1. La2Ag4Ga3Al (P-4m2): r2SCAN meta-GGA Al quadrupolar coupling constant CQ (absolute value) 6.24 MHz, frequency of the uppermost Al NQR line 1.87 MHz
2. Ba-Sr-Ca-Pd compound BaSr2CaPd (P4/mmm, #123): r2SCAN meta-GGA magnetisation μ0M 0.025 T, degree of spin polarisation at the Fermi energy -44 %
3. ordered CdGeAs0.5P1.5 (C2, #5): r2SCAN + SOC valence-band ΔSO 0.14 eV, valence-band spin splitting 3 meV, spin-splitting coefficient αVB 0.26 eV Å, SOC-induced conduction-band spin splitting 0.00 meV, conduction-band spin-splitting coefficient α 0.17 eV Å
4. La3Rh4Ge4 (Immm): r2SCAN meta-GGA volume per atom 20 A^3/atom
5. magnesium sulphite (P2_1/c, #14): HSE06 hybrid DFT computed band-gap energy 6.4 eV
6. Ba5(AsO4)2(SO4)S (Pm, #6): r2SCAN meta-GGA n(S 3p) per atom summed over filled states 3.3, DOS-weighted average of E − E_VBM over occupied S 3p states -1.56 eV, n(O 2p) per atom summed over filled states 5.0, DOS-weighted average of E − E_VBM over occupied O 2p states -4.04 eV
7. HgZnS2 (Pmn21): r2SCAN shifted to the HSE06 gap computed E_onset − Eg 0.10 eV, E_onset (direct absorption, α = 10/μm) 2.72 eV, α_dir(589 nm) 5.8 per μm, ideal PCE at 0.5 μm absorber thickness (direct transitions only) 29.0 %
8. barium palladium germanide (BaPd2Ge2) (Cmcm, #63): r2SCAN meta-GGA energy width ΔE of the hyperbolic window 0.00 eV, mean imaginary part of the interband dielectric function from 800 to 2500 nm 18
9. Rh-Ir compound Rh3Ir (Cmmm, #65): r2SCAN meta-GGA ⟨V_Bader⟩(Rh) 13.4 Å³, ⟨V_Bader⟩(Ir) 15.1 Å³
10. Sc-Cu-Ga compound Sc5Cu2Ga5 (C2/m, #12): r2SCAN meta-GGA mean imaginary part of the interband dielectric function from 800 to 2500 nm 30
11. potassium sodium chromium oxide (KNaCrO4) (P3m1, #156): r2SCAN shifted to the HSE06 gap refractive index in the long-wavelength limit 1.85, electronic contribution to the dielectric constant 3.44, real refractive index (589 nm) 1.91, optical birefringence (λ → ∞) 0.041, Δn(589 nm) 0.045, Abbe's number 19
12. Mg2Pd3In3 (P63/mcm): r2SCAN meta-GGA shortest Pd–In bond length 2.70 Å, shortest Mg–Pd bond length 2.77 Å
13. Ti5Zn2Al (I4/mmm): r2SCAN meta-GGA shear modulus of elasticity 66.2 GPa, elastic modulus 166 GPa, Poisson ratio 0.26, crystallographic density Dx 5.13 g cm⁻³, K 114 GPa, universal anisotropy index (5G_V/GR + KV/KR − 6) 1.3
14. ordered LaGe0.5Si0.5 (C2/m, #12): r2SCAN meta-GGA relative change in magnetic moment per unit volumetric strain, (dM/M)/(dV/V) 5.75, K 64.3 GPa
15. Ba-Au-In compound BaAu2In2 (C2/m, #12): r2SCAN meta-GGA ρλ product along the least favorable axis 19.8 ×10⁻¹⁶ Ω m²
16. Ca2MgCu3Ga4 (P-4m2): r2SCAN meta-GGA absorption cross section per unit volume of a small sphere in water from 400 to 700 nm 28 μm²/μm³, absorption cross section per unit volume of a small sphere in water from 700 to 1350 nm 3.6 μm²/μm³
17. Sr-Au-Al compound SrAu2Al3 (C2/m, #12): r2SCAN meta-GGA compression modulus 86 GPa
18. Fe-Rh-Al compound Fe5RhAl6 (Cmmm, #65): r2SCAN meta-GGA principal component of the electric field gradient at the rhodium site 9.28 ×10²¹ V/m², EFG asymmetry parameter η at the Rh site 0.32
19. Sr-In-Al compound Sr2In2Al (C2/m, #12): r2SCAN meta-GGA compression modulus 37 GPa
20. cobalt protactinium oxide (CoPaO4) (P4/nbm, #125): r2SCAN+U maximum sphere-projected spin moment 2.91 μ_B
21. ruthenium aluminum silicide (Ru5Al4Si) (P4/mmm, #123): r2SCAN meta-GGA (remark: metallic, and in good metals electrons carry most of the heat) K/μ 1.90, compressional wave velocity 6.98 km s⁻¹, transverse elastic wave velocity vt 3.88 km s⁻¹, average elastic wave velocity vm 4.32 km s⁻¹, Debye temp. 547 K, κph,min 1.5 W/m-K
22. titanium rhodium phosphide (TiRh2P12) (C2/c, #15): r2SCAN meta-GGA NN P–P separation 2.18 Å, shortest Rh–P bond length 2.35 Å, shortest Ti–P bond length 2.59 Å
23. Nb-Co-Au compound Nb2Co2Au (P4/mbm, #127): r2SCAN meta-GGA shortest Nb–Co bond length 2.50 Å, shortest Co–Au bond length 2.73 Å
24. Ag3CrO4F (P-43m): r2SCAN meta-GGA n(Ag 4d) per atom summed over filled states 9.9, DOS-weighted average of E − E_VBM over occupied Ag 4d states -1.73 eV, n(Cr 3d) per atom summed over filled states 3.9, DOS-weighted average of E − E_VBM over occupied Cr 3d states -4.89 eV, n(O 2p) per atom summed over filled states 4.8, DOS-weighted average of E − E_VBM over occupied O 2p states -3.90 eV